{"compound": "C6H5FN2", "space_group": "P-1", "method": "rVV10", "remark": "doubtful", "electron band mass [mₑ]": 5.04}
{"compound": "Ga7AlS8", "space_group": "P3m1", "system": "+2% biaxial strain in the (0001) plane", "method": "PBEsol+D3(BJ)", "remark": "doubtful", "electron band mass [mₑ]": 0.22}
{"compound": "monofluorosilane", "space_group": "P2_1/c", "system": "+0.75% shear strain between [001] and [010]", "method": "r²SCAN+D4", "electron band mass [mₑ]": 0.90}
{"compound": "Ga2Se2Te", "space_group": "I4_1md", "system": "-1% biaxial strain in the (100) plane", "method": "r²SCAN", "remark": "doubtful", "electron band mass [mₑ]": 0.39}
{"compound": "Sn2HfF8", "space_group": "C2/m", "method": "rev-vdW-DF2", "remark": "doubtful", "electron band mass [mₑ]": 1.03}
{"compound": "C3H9Br2IS", "space_group": "C2/c", "method": "AM05", "remark": "doubtful", "electron band mass [mₑ]": 3.64}
{"compound": "MgLaNO", "space_group": "Pca2_1", "method": "r²SCAN", "remark": "doubtful", "electron band mass [mₑ]": 1.14}
{"compound": "In4SnS4", "space_group": "Pa-3", "system": "on the lattice of In4SnSe4", "method": "HSEsol", "electron band mass [mₑ]": 0.16}
{"compound": "Na2TlNbO4", "space_group": "I-42m", "method": "mBJ", "electron band mass [mₑ]": 0.84}
{"compound": "andalusite (Al2SiO5)", "method": "r²SCAN", "electron band mass [mₑ]": 0.46}
{"compound": "Ca2BiNbO6", "space_group": "C2/m", "method": "GGA-PBEsol", "electron band mass [mₑ]": 0.47}
{"compound": "Lu2Cu2SrPbS6", "space_group": "Amm2", "system": "-1.5% uniaxial strain along [100]", "method": "HISS", "remark": "doubtful", "electron band mass [mₑ]": 0.60}
{"compound": "AuGaClBr3", "space_group": "P1", "method": "HSE", "electron band mass [mₑ]": 0.47}
{"compound": "LiHfCoGe", "space_group": "F-43m", "method": "GGA-PBEsol", "remark": "doubtful", "electron band mass [mₑ]": 1.29}
{"compound": "Ga3BP4", "space_group": "Amm2", "method": "r²SCAN", "remark": "doubtful", "electron band mass [mₑ]": 0.36}
{"compound": "Sc2Bi2Sb2Te9", "space_group": "Cm", "method": "r²SCAN+D3(BJ)", "electron band mass [mₑ]": 1.02}
{"compound": "C23H6F10O2S2", "space_group": "P-1", "system": "at 1 GPa", "method": "LDA", "remark": "doubtful", "electron band mass [mₑ]": 5.83}
{"compound": "Ga3AlN4", "space_group": "P3m1", "system": "+1.6% uniaxial strain along [0001]", "method": "r²SCAN", "electron band mass [mₑ]": 0.21}
{"compound": "CdMg3S3Se", "space_group": "Amm2", "method": "GGA-PBEsol", "electron band mass [mₑ]": 0.20}
{"compound": "ZrMoWO8", "space_group": "Cm", "system": "+1.5% uniaxial strain along [010]", "method": "LDA", "electron band mass [mₑ]": 0.82}
{"compound": "Ba3CaPb2O8", "space_group": "P-3m1", "method": "GGA-PBEsol", "electron band mass [mₑ]": 0.40}
{"compound": "ZnAt2", "space_group": "I-42d", "method": "mTASK", "electron band mass [mₑ]": 0.48}
{"compound": "BaSrHfS4", "space_group": "Cmmm", "system": "+1% biaxial strain in the (001) plane", "method": "LDA", "remark": "doubtful", "electron band mass [mₑ]": 0.24}
{"compound": "AuAs3O8", "space_group": "C2/m", "method": "GGA-PBEsol", "electron band mass [mₑ]": 0.66}
{"compound": "CdAuF5", "space_group": "P-1", "method": "HSE", "electron band mass [mₑ]": 1.75}
{"compound": "Sr4PbTe5", "space_group": "I4/mmm", "method": "TASK", "electron band mass [mₑ]": 0.21}
{"compound": "AuGa2PSe2", "space_group": "I-4m2", "method": "TASK", "electron band mass [mₑ]": 0.08}
{"compound": "CsCaClBr2", "space_group": "Cmcm", "method": "TASK", "electron band mass [mₑ]": 0.86}
{"compound": "Cs2GeClBr3", "space_group": "Immm", "method": "SCAN+rVV10", "electron band mass [mₑ]": 0.18}
{"compound": "C17H22B10", "space_group": "P-1", "system": "at 1.5 GPa", "method": "rVV10", "remark": "doubtful", "electron band mass [mₑ]": 3.50}
{"compound": "Ba4Zr3O10", "space_group": "I4/mmm", "system": "at 8 GPa", "method": "r²SCAN", "electron band mass [mₑ]": 0.52}
{"compound": "Ca3Ga3Sn2VO14", "space_group": "P321", "method": "r²SCAN", "remark": "doubtful", "electron band mass [mₑ]": 1.80}